Simulation summary

* GdInO3 (space group P63cm), (10-10) surface, ending in O over GdInO, O and GdInO3: r2SCAN surface energy 1.19 J m-2
* calcium ferrite-type Al₂CaO₄, (100) surface plane, terminated by Ca over O: r2SCAN surface energy 1.74 J m-2
* Zr5AlSn3 (space group P63/mcm), (0001) surface, ending in half a plane of Zr2Al over Zr3Sn3: r2SCAN surface energy 1.70 J m-2
* Ba5Sb4 (space group Cmce), (201) surface, ending in half a plane of Ba over Ba and 2 Sb: r2SCAN+rVV10 surface energy 0.77 J m-2
* In₄Se₃S₂ (space group C2/m), (312̄) surface plane, terminated by S over In₄Se₃: r2SCAN+rVV10 surface energy 0.48 J m-2
* PdHfF6 (space group R-3), (01-12) surface, ending in F over 2 F: r2SCAN surface energy 0.40 J m-2
* MnP-type FeAs, (100) surface plane, terminated by a half layer of Fe over As: r2SCAN surface energy 1.60 J m-2
* gamma-MoCuO₄, (010) surface plane, terminated by O over MoO, Cu, O, O and O: r2SCAN surface energy 0.47 J m-2
* Ni₈Co (space group I4/mmm), (110) surface plane, terminated by 3 Ni over CoNi₂: r2SCAN surface energy 2.56 J m-2
* Al₂₃Ni₆Ce₄ (space group C2/m), (001) surface plane, terminated by 2 Al over Al: r2SCAN surface energy 1.43 J m-2
* spinel Ga₂MgO₄, (110) surface plane, terminated by a half layer of O over a half layer of Ga, a half layer of O and MgGaO₂: r2SCAN surface energy 1.77 J m-2
* CuLaOSe (space group P4/nmm), (102) surface plane, terminated by CuO over Se: r2SCAN surface energy 0.60 J m-2